α-cristobalite SiO2(101) with 4.9 single silanols per nm², reaction O-Zr(C5H5)(NMe2)2* + O3 → O-Zr(C5H5)(NMe2)(NMeCH2-OOOH)* (oxidant's insertion; following O-H* + ZrCp(NMe2)3 → O-Zr(C5H5)(NMe2)2* + HNMe2; the grafted Zr is bonded to one O of the surface), 1.63 nm² cell
functional: HSE06-D3(BJ)//r²SCAN+rVV10
remark: not checked against measurements; a lower path may exist; one determinant describes ozone poorly
transition-state energy relative to the separated reactants: -0.12 eV
reverse activation energy: 2.02 eV

amorphous Si<sub>3</sub>N<sub>4</sub> film surface with NH<sub>2</sub> and NH site densities of 4.3 and 4.3 nm⁻², respectively, reaction MoOF4 → MoOF3* + F* at a full inhibitor layer of acetic acid (bound by AcOH + NH2* → C2H3O2* + NH3; 4.3 per nm²), less one molecule per cell,, 1.16 nm² of surface per supercell
functional: rev-vdW-DF2//r²SCAN+rVV10
remark: not checked against measurements; from a constrained structure, not a true saddle; its edge-sharing tetrahedra may be unusually reactive; one patch of a glass that a learned potential made; the slab has a lower form; the true top may be higher
transition-state energy relative to the separated reactants: -0.06 eV
E<sub>TS</sub> − E<sub>IS</sub>, with the adsorbed state as initial state (IS): 0.99 eV
TS energy on the inhibited surface relative to that on the uninhibited surface, each at its best site: 0.21 eV

clean (0001) facet of Ru, reaction [C6H17N2Si]* + Hf(NMe2)4 → NMe2* + [C6H17N2Si]Hf(NMe2)3* (Hf(NMe2)4 = tetrakis(dimethylamido)hafnium) at a full inhibitor layer of bis(dimethylamino)dimethylsilane (bound by SiMe2(NMe2)2 → SiC6H17N2* + ½ H2; 1.9 per nm²), 1.57 nm² of surface per supercell
functional: r²SCAN+rVV10
remark: not checked against measurements; from a constrained structure, not a true saddle
transition-state energy relative to the separated reactants: 1.64 eV
E<sub>TS</sub> − E<sub>IS</sub>, with the adsorbed state as initial state (IS): 2.38 eV